Computed values

PET-OMat-S (machine-learned potential) run on Ga4NAs2P (R3m) finished: E_form = -0.18 eV atom⁻¹
DFT-r2SCAN run on TaCu2 (#139) finished: ρ0λ within the basal plane = 5.106 10⁻¹⁶ Ω m², c-axis resistivity–mean free path product = 8.140 10⁻¹⁶ Ω m²
BEEF-vdW run on TiTa3V2N6 (#155) finished: mean atomic volume = 10.0 Å3/atom
PET-OMat-S (machine-learned potential) run on Ge5SiN8 (#216) finished: bulk elastic modulus = 220 GPa
WC run on In4P2AsSb (P3m1) finished: mean atomic volume = 28.1 Å3/atom
DFT-PBEsol run on ScVB4 (Immm) finished: bulk elastic modulus = 243 GPa
PET-MAD-S 1.6 (machine-learned potential) run on MoPt3Zn2 (#123) finished: mean atomic volume = 14.5 Å3/atom
DFT (LDA) run on WNi (#63) finished: D(E) averaged from about 0.2 eV below to about 0.2 eV above EF = 0.726 states/eV per atom
PET-MAD-S 1.6 (machine-learned potential) run on LiCuP2 (#12) finished: wavenumber of the lowest-lying optical phonon at the Brillouin zone centre (negative if imaginary) = 102.1 cm-1
DFT-r2SCAN run on TaPdAl (#107) finished: D(E) averaged from about 0.2 eV below to about 0.2 eV above EF = 0.326 states/eV per atom, Fermi-surface average of vF = 5.060 10⁵ m/s, Drude plasma energy ħω_p averaged over directions = 4.150 eV, basal-plane Drude plasma energy ħω_p = 4.340 eV, c-axis unscreened plasma energy = 3.743 eV, orientation-averaged ρλ product = 16.22 10⁻¹⁶ Ω m²
DFT-r2SCAN run on TaGaOCl4 (#5) (remark: doubtful: it includes the strain energy of another functional's geometry) finished: E_form = -1.66 eV atom⁻¹
vdW-DF-C09 run on ZrTiPd2Cu2Al2 (#115) (remark: doubtful: it includes the strain energy of another functional's geometry) finished: E_form = -0.57 eV atom⁻¹